Computed values

r2SCAN+rVV10 predicts that Ir$_4$Pt$_4$Cu$_3$Ni$_3$ (P1) has a formation energy of 0.05 eV/atom.

HSE06 gives Li substituting for Ga in YPt6Ga (P4/mmm) (1 in 4) (remark: doubtful: it includes the strain energy of another functional's geometry) a substitution energy of 0.77 eV.

PBEsol gives the (11-20) surface of HfTaSi2C4 (P3m1) (6.5 Å film) an ionization potential of 3.97 eV.

r2SCAN predicts that TaMoO$_4$(100) (Cmmm) (3.5 Å thick layer) has a surface energy of 1.19 J/m2.

evGW0@r2SCAN predicts that As substituting for Sb (site 1 of 3) in Al2PSb (Cm) (16.7% As) has a calculated widest gap near the Fermi level of 1.520 eV and a calculated gap between filled and empty levels of 1.520 eV.

r2SCAN gives Ti$_4$Ru$_5$Si (P4/mmm) a density of states within about 0.2 eV of the Fermi level of 0.160 states/eV per atom.

r2SCAN gives the (110) surface of Sr4ZnIn3 (P4/mmm) (8.3 Å film) a calculated band gap of 0.00 eV.

PBEsol predicts that HfZrSi$_2$(110) (P4/mmm) (5.3 Å thick layer) has a work function of 4.57 eV.

mBEEF gives NaMgCuF$_6$ (P312) (remark: doubtful: it includes the strain energy of another functional's geometry) a formation energy of -2.71 eV/atom.

r2SCAN gives a neutral Sb vacancy (site 2 of 2) in Ca$_8$Sb$_5$Te (I$\bar{4}$) (supercell size: 28 atoms) (remark: doubtful: the average over energy may be far from the value at the Fermi level itself, and can even change the other way) a density of states within about 0.4 eV of the Fermi level of 0.103 states/eV per atom.

HISS gives a (110) film of TaPt5 (about 14 Å thick ({311} on the underlying cubic axes)) a density of states within about 0.2 eV of the Fermi level of 0.435 states/eV per atom.

HSE06 predicts that a substitutional vanadium impurity at the Zr site in ZrRh$_3$Zn$_2$ (P$\bar{3}$m1) (sublattice concentration 1/6) has a density of states within about 0.4 eV of the Fermi level of 0.295 states/eV per atom.

HISS gives the (010) surface of Sc3RhCo2Ge3 (Amm2) (22.1 Å film) a work function of 3.47 eV.

rVV10 predicts that NaAuI$_3$(010) (C2/m) (8.1 Å thick layer) has an ionization potential of 6.31 eV.

LDA gives Pd2InAl (P4/mmm) a density of states within about 0.2 eV of the Fermi level of 0.342 states/eV per atom.

HISS predicts that a sheet of MoSSe (R3m) (1 layer) has an electron effective mass of 0.41 m_e.

r2SCAN gives Pb substituting for Sb in Ti4C2SbP (P-6m2) (1 in 4) a density of states within about 0.4 eV of the Fermi level of 0.448 states/eV per atom.

M06-SX predicts that Sc4AgZn2In (R-3m) has a density of states within about 0.4 eV of the Fermi level of 0.448 states/eV per atom.

PET-OMat-S (machine-learned potential) gives Sr3MgHf2Zr2Sb8 (C2/m) a volume of 29.4 Å³/atom.

HSE06 predicts that a neutral Si vacancy (site 3 of 3) in Ge$_3$Si (P3) (supercell size: 72 atoms) has a calculated widest gap near the Fermi level of 0.262 eV.

rVV10 predicts that Zr$_2$Sn$_3$Se$_{10}$ (C2/m) (remark: without LO-TO splitting) has a highest zone-center phonon of 233 cm-1.

r2SCAN predicts that Ag$_4$Sn$_2$Se$_5$ (P$\bar{1}$) has a lattice constant a of 4.189 Å, a lattice constant b of 4.192 Å and a lattice constant c of 18.43 Å.

PBEsol predicts that the (100) surface of Cu4Zn5 (I4/mmm) (7.9 Å film) has a work function of 4.21 eV.

SOGGA11 gives a substitutional vanadium impurity at the Cr site in Cr$_4$Fe$_5$ (I4/mmm) (sublattice concentration 1/12) a density of states within about 0.4 eV of the Fermi level of 1.098 states/eV per atom, a spin polarisation near the Fermi level of 14.94 % and a largest spin moment on one atom of 2.163 μB.